Calculations on a Zr atom (bonded to 4 Cl, and to O and F of the surface) of intact adsorbed ZrCl4 on fluorinated monoclinic HfO<sub>2</sub>(001) surface with 7.6 bridging F atoms per nm² (coverage 0.95 per nm²) with r²SCAN on r²SCAN+rVV10 geometries (remark: one of several forms of this termination; the surface is metastable, as it has a lower form) yield a Q<sub>Bader</sub> of Zr (ground state) of 2.46 e, a Bader charge of Zr with the core hole (hole charge included) of 2.41 e and a Bader electron gain ΔN of the adsorbate in response to core ionization (overestimates the transferred charge) of 0.28.

With r²SCAN on r²SCAN+rVV10 geometries, we obtain for a surface Zr atom (bonded to 6 O and H; 1.3 Å below the adsorbate-free surface's top heavy atom) beside intact adsorbed trisilylamine on bare monoclinic ZrO2(-111) (coverage 0.75 per nm²) (remark: at best metastable, as a reacted form is lower) a Q<sub>Bader</sub> of Zr (ground state) of 2.61 e and a Bader charge of Zr with the core hole (hole charge included) of 2.62 e.

With r2SCAN, we obtain for vacancy-assisted zirconium migration in orthorhombic RhSi (rhodium silicide) in Pnma (on Rh's site, paired with a vacancy of Rh, axes b < a < c) a Bader charge of Zr in the lowest-energy configuration of 1.64 e, a magnetic moment of Zr in the lowest-energy state of 0 Bohr magnetons, a defect relaxation volume in the ground state of 2.8 Å3, a nearest zirconium-silicon separation in the lowest-energy state of 2.67 angstrom and a nearest zirconium-rhodium separation in the lowest-energy state of 2.72 angstrom.

Calculations on a Zr atom (in Cl2Zr; bonded to 2 Cl, and to 3 O of the surface) of the adsorbed product of the step O-H* + O-ZrCl3* → (O)2ZrCl2* + HCl (earlier: ZrCl4 binds at O-H and loses Cl as HCl) on hydroxylated α-Al<sub>2</sub>O<sub>3</sub> (0001) facet with bridge-bonded OH at a surface concentration of 15.3/nm² (coverage 0.73 per nm²) with r²SCAN on r²SCAN+rVV10 geometries (remark: the product may have lower forms) yield a Q<sub>Bader</sub> of Zr (ground state) of 2.54 e, a Bader charge of Zr with the core hole (hole charge included) of 2.55 e and a Bader electron gain ΔN of the adsorbate in response to core ionization (overestimates the transferred charge) of 0.62.

With r2SCAN, we obtain for vacancy-assisted zirconium migration in hexagonal MoP (molybdenum phosphide) in P-6m2 (on Mo's site, paired with a vacancy of Mo) (remark: a structure wasn't relaxed in its final electronic state) a Bader charge of Zr in the lowest-energy configuration of 1.61 e, a magnetic moment of Zr in the lowest-energy state of 0 Bohr magnetons, a defect relaxation volume in the ground state of 5.1 Å3, a nearest zirconium-phosphorus separation in the lowest-energy state of 2.53 angstrom and a nearest zirconium-molybdenum separation in the lowest-energy state of 3.20 angstrom.